Simulation summary

| Formula | Case | Method | Remark | Result |
|---|---|---|---|---|
| β-Si3N4(0001) with 6.0 NH2 and 6.0 NH per nm² | band of the bend of NH bonded to two Si (the highest in wavenumber of 3 such; one mode per cell) at the reacting site after the step N-HfCl3* + NH3 → N-HfCl2(NH2)* + HCl (earlier: HfCl4 binds at N-H and loses Cl as HCl), 1.5 nm² cell | DFT-PBEsol | not checked against measurements; the product may have lower forms; rough, from few k-points | infrared intensity per cell, sum of the two in-plane polarizations 350 km/mol |
| θ-TaN(0001), with a full layer of NH in the places of the next N | band of the bend of NH bonded to three Ta (the 3rd highest in wavenumber of 3 such; 11 modes per cell), simulation cell of 0.9 nm² | r2SCAN+rVV10 | not checked against measurements; an idealized termination | integrated IR absorption intensity per cell, polarised along the surface normal 0.0 km/mol |
| hydroxyl-covered (0001) facet of hexagonal-phase La<sub>2</sub>O<sub>3</sub> (10.0 OH/nm²) | band of the O-H stretch of weakly hydrogen-bonded OH bonded to three La (the lower in wavenumber of 2 such; one mode per cell) at the reacting site after the step O-HfCl3* + H2O → O-HfCl2(OH)* + HCl (earlier: HfCl4 binds at O-H and loses Cl as HCl), simulation cell of 1.2 nm² | r2SCAN+rVV10 | not checked against measurements; one of several forms of this termination; the product may have lower forms | integrated IR absorption intensity per cell, polarised along the surface normal 41 km/mol |
| pristine Rh(111) | band of the bend of OH bonded to three Rh (mixed with the antisymmetric Rh-O stretch of OH bonded to three Rh; 2 modes per cell) at the reacting site after the step H2O → OH* + H* (H2O dissociates at a bond to H), simulation cell of 1.0 nm² | DFT-PBEsol | not checked against measurements; the product may have lower forms | integrated IR absorption intensity per cell, polarised along the surface normal 0.0 km/mol |